PBEsol predicts that ordered Mg0.5Hg0.5O (space group P3m1) has a lowest zone-center optical phonon frequency (negative if imaginary) of 31.94 cm⁻¹. BLYP gives MoW2N3 (space group Amm2) a lowest zone-center optical phonon frequency (negative if imaginary) of 54.30 cm⁻¹.